LuAlO3 perovskite / G₀W₀@r2SCAN, before the exciton / calculated fundamental gap from G0W0 without electron–hole interaction 8.68 eV
rock-salt BaSe [Fm-3m] / G₀W₀@r2SCAN, before the exciton / calculated fundamental gap from G0W0 without electron–hole interaction 3.59 eV
RbH2SBr [Pmma] / G₀W₀@r2SCAN, before the exciton / calculated fundamental gap from G0W0 without electron–hole interaction 7.02 eV
K2ZrSiO5 [P6_3/mmc] / G₀W₀@r2SCAN, before the exciton / calculated fundamental gap from G0W0 without electron–hole interaction 6.02 eV
YH2Cl [R-3m] / G₀W₀@r2SCAN, before the exciton / calculated fundamental gap from G0W0 without electron–hole interaction 3.40 eV
Ca2PCl [R-3m] / G₀W₀@r2SCAN, before the exciton / calculated fundamental gap from G0W0 without electron–hole interaction 2.96 eV
double perovskite Cs2NaScBr6 / G₀W₀@r2SCAN, before the exciton / calculated fundamental gap from G0W0 without electron–hole interaction 6.18 eV
Ca2NCl [R-3m] / G₀W₀@r2SCAN, before the exciton / calculated fundamental gap from G0W0 without electron–hole interaction 4.19 eV
tetragonal BaMoO4 / G₀W₀@r2SCAN, before the exciton / calculated fundamental gap from G0W0 without electron–hole interaction 6.61 eV
LuHBr2 [P63/mmc] / G₀W₀@r2SCAN, before the exciton / calculated fundamental gap from G0W0 without electron–hole interaction 5.59 eV
MoO3 [Pm] / G₀W₀@r2SCAN, before the exciton / calculated fundamental gap from G0W0 without electron–hole interaction 1.70 eV
ordered CaGe0.5Si0.5N2 [Pc] / G₀W₀@r2SCAN, before the exciton / calculated fundamental gap from G0W0 without electron–hole interaction 5.10 eV
RbKO [Pnma] / G₀W₀@r2SCAN, before the exciton / calculated fundamental gap from G0W0 without electron–hole interaction 4.40 eV
BaBeSi2O6 [P2_1] / G₀W₀@r2SCAN, before the exciton / calculated fundamental gap from G0W0 without electron–hole interaction 8.50 eV
YTh2SiN5 [Ccce] / G₀W₀@r2SCAN, before the exciton / calculated fundamental gap from G0W0 without electron–hole interaction 2.60 eV
MgAl2H8 [P2] / G₀W₀@r2SCAN, before the exciton / calculated fundamental gap from G0W0 without electron–hole interaction 5.57 eV
Sc3Cu3Sb4 [I-43d] / G₀W₀@r2SCAN, before the exciton / calculated fundamental gap from G0W0 without electron–hole interaction 0.65 eV
CaBeSiO4 [P-1] / G₀W₀@r2SCAN, before the exciton / calculated fundamental gap from G0W0 without electron–hole interaction 8.68 eV
BeSiO3 [Ibca] / G₀W₀@r2SCAN, before the exciton / calculated fundamental gap from G0W0 without electron–hole interaction 9.42 eV
Si5As3H [C2/m] / G₀W₀@r2SCAN, before the exciton / calculated fundamental gap from G0W0 without electron–hole interaction 1.81 eV
Rb2MoO4 [C2/m] / G₀W₀@r2SCAN, before the exciton / calculated fundamental gap from G0W0 without electron–hole interaction 7.46 eV
KAlF4 [P4/mbm] / G₀W₀@r2SCAN, before the exciton / calculated fundamental gap from G0W0 without electron–hole interaction 12.43 eV
SrTi(PO4)2 [C2/m] / G₀W₀@r2SCAN, before the exciton / calculated fundamental gap from G0W0 without electron–hole interaction 5.39 eV
SrHCl [P4/nmm] / G₀W₀@r2SCAN, before the exciton / calculated fundamental gap from G0W0 without electron–hole interaction 6.42 eV